We ran r²SCAN on orthorhombic barium strontium cadmium arsenide (BaSrCdAs2) (Cmc21, orthorhombic) (remark: without LO-TO splitting) and found that its maximum zone-center phonon frequency (no LO-TO splitting) is 175 cm^-1.

We ran PET-MAD-S 1.6 (machine-learned potential) on 4H-germanium (+1.2% biaxial strain in the (11-20) plane) (remark: without LO-TO splitting) and found that its maximum zone-center phonon frequency (no LO-TO splitting) is 281 cm^-1. Measurements on unstrained Ge (diamond type, Fd-3m) find a highest zone-centre phonon of 301 cm⁻¹ (Raman scattering).

When orthorhombic beryllium lead sulfide (BePb2S3) (Immm, orthorhombic) is calculated with PET-OMat-S (machine-learned potential) (remark: without LO-TO splitting), the maximum zone-center phonon frequency (no LO-TO splitting) is 292 cm^-1.

We ran PBEsol on LuSc3O6 (R3) (on the lattice of LaSc3O6) (remark: without LO-TO splitting) and found that its maximum zone-center phonon frequency (no LO-TO splitting) is 592 cm^-1.

When AlBP2 (P-4m2) (at 8 GPa) is calculated with r²SCAN (remark: without LO-TO splitting), the maximum zone-center phonon frequency (no LO-TO splitting) is 712 cm^-1.

When Cu3AsTe2Se2 (C2) is calculated with r²SCAN (remark: without LO-TO splitting), the maximum zone-center phonon frequency (no LO-TO splitting) is 208 cm^-1.

When rhombohedral lead tin sulfide (PbSn4S5) (R-3m, rhombohedral) is calculated with LDA (remark: without LO-TO splitting), the maximum zone-center phonon frequency (no LO-TO splitting) is 232 cm^-1.

We ran HSE06 on Al3BN2P2 (P-4m2) (+1.6% biaxial strain in the (001) plane) (remark: without LO-TO splitting) and found that its maximum zone-center phonon frequency (no LO-TO splitting) is 730 cm^-1.

We ran PET-OMAD-S (machine-learned potential) on trigonal intermetallic Y2Pt3PdAl2 (P3m1, trigonal) (remark: without LO-TO splitting) and found that its maximum zone-center phonon frequency (no LO-TO splitting) is 296 cm^-1.

We ran PBEsol on tetragonal intermetallic WZnAl2 (I-4m2, tetragonal) (+2% biaxial strain in the (001) plane) (remark: without LO-TO splitting) and found that its maximum zone-center phonon frequency (no LO-TO splitting) is 331 cm^-1.

When tetragonal vanadium diantimonide (I4/mcm, tetragonal) is calculated with PET-OMat-S (machine-learned potential) (remark: without LO-TO splitting), the maximum zone-center phonon frequency (no LO-TO splitting) is 239 cm^-1.

We ran PBEsol on tetragonal K2TeBr4I2 (I4/m, tetragonal) (on the lattice of Rb2TeBr4I2) (remark: without LO-TO splitting) and found that its maximum zone-center phonon frequency (no LO-TO splitting) is 180 cm^-1.